Calculated properties

Crystal & Symmetry & Theory & CIELAB lightness L* & CIE 1976 a* coordinate & CIELAB yellow-blue coordinate b* & C* \\
\hline
Hf4TaN4 & I4/m & DFT-r2SCAN & 82 & -2 & 5 & 5 \\
Na3Cl & P4/mmm & r2SCAN+rVV10 & 89 & -4 & 1 & 4 \\